Calculated properties

At the PET-OMat-S (machine-learned potential) level, ordered Zr2Cu3Al0.5Ga0.5 (Fmm2) shows a volume of 16.0 Å³ per atom.

According to PBEsol, Au1 Cu1 In6 Pd8 (I4/mmm) has a volume of 16.4 Å³ per atom.

According to PET-OMat-S (machine-learned potential), Ba3 Bi2 S8 (P-3m1) has a volume of 31.0 Å³ per atom.

At the PBEsol level, C5 Hf2 Nb1 Ta2 (I4/mmm) shows a volume of 11.4 Å³ per atom.

At the rev-vdW-DF2 level, Hf1 Se3 Te3 Zr2 (Cm) shows a volume of 27.7 Å³ per atom.

According to HSE06, InGa2BP4 (Amm2) has a volume of 19.3 Å³ per atom.

At the r2SCAN level, InNO2 (P3121) shows a volume of 15.4 Å³ per atom.

According to rev-vdW-DF2, Ge2 S1 Se5 Sn1 (Cm) has a volume of 23.7 Å³ per atom.